Simulation summary

LAK on r2SCAN geometries run on InGaZnO₄ quenched into the amorphous state at 270 K ps⁻¹, O atom (bonded to 2 In and 1 Zn; 2.46 Å from the defect) at an O vacancy holding one H (charge -1; as H on metal; the missing O was bonded to 2 In and 2 Ga; nearest metals Ga at 2.1 Å, In at 2.4 Å, Ga at 2.4 Å, In at 2.8 Å and In at 3.2 Å) (remark: such values missed their lab check; a learned potential made the glass; it may ionize in a larger cell; metals trap two of the electrons, and in HSE06 such forms are almost never as stable as charge +1; includes a lasting rearrangement of the glass) finished: ¹⁷O QCC (C_Q) = 4.22 MHz